Task: estimate the PBEsol result for antimony impurity at the CSL Σ5 (210)[001] symmetric tilt boundary in fcc copper (areal solute density 1/0.86 nm⁻²) (remark: only its sign in r2SCAN was checked against measurements).
Answer: solute-induced change in the work of separation per solute atom in the Rice-Wang model, solute staying where cleavage leaves it (negative = embrittling) -1.24 eV

Task: estimate the r2SCAN result for Mn at the Σ19 (116)[1-10] symmetric tilt grain boundary in bcc Mo (areal solute density 1/0.61 nm⁻²) (remark: only its sign was checked against measurements).
Answer: solute-induced change in the work of separation per solute atom in the Rice-Wang model, solute staying where cleavage leaves it (negative = embrittling) -0.39 eV and change in the Griffith work of interfacial separation due to the solute (solute left at the site where cleavage finds it) -0.10 J m-2

Q: What does r2SCAN give for P at the Mo/β-Si3N4 coincidence phase boundary, (110) plane of Mo against (0001) plane of β-Si3N4 (one solute per 1.05 nm² of interface, lattice-matched at 15:2 surface cells with a 19.5° twist, mismatch strain of 3.6% and 1.5% taken up by Si3N4) (remark: this method missed its lab check; an idealized interface, with no sites tried inside the Si3N4; the fracture surfaces are metastable)?
A: The ΔW_sep per solute atom (Rice-Wang), solute on the Mo fracture surface, negative for embrittlement is -0.93 eV and the change in work of separation per unit area (solute on the Mo fracture surface) is -0.14 J m-2.

Task: estimate the PBEsol result for S at the (11-21)[1-100] symmetric tilt grain boundary in hcp Ru (one solute atom per 0.84 nm²) (remark: only its sign in r2SCAN was checked against measurements).
Answer: solute-induced change in the work of separation per solute atom in the Rice-Wang model, solute staying where cleavage leaves it (negative = embrittling) -2.44 eV